C (Fd-3m), Mn on C's site, charge +1, spin 1, about C3v symmetry, nucleus: C with 4 C at 1.54 Å, 3.56 Å from the atom with the most spin, mean of 6 alike; DD-PBE0 on HSE06 geometries; ¹³C isotropic hyperfine parameter a_iso: 0.22 MHz; b(¹³C) (where A∥ = a + 2b): 0.50 MHz; net spin within the atom's Voronoi cell: 0.000 electrons
4H-SiC (P63mc), Mg on Si's site next to Sc on Si's site, 4H polytype, charge +1, spin 2, on the hexagonal site of Si and the quasi-cubic site of Si, about Cs symmetry, nucleus: C with 2 Si at 1.82 Å, 1 Mg at 2.09 Å and 1 Sc at 2.16 Å, 3.3 Å from the atom with the most spin; PBEsol on HSE06 geometries (remark: the ground state is unsure; not a gapped ground state in this method); ¹³C isotropic hyperfine parameter a_iso: 5.91 MHz; b(¹³C) (where A∥ = a + 2b): 8.63 MHz; net spin within the atom's Voronoi cell: 0.453 electrons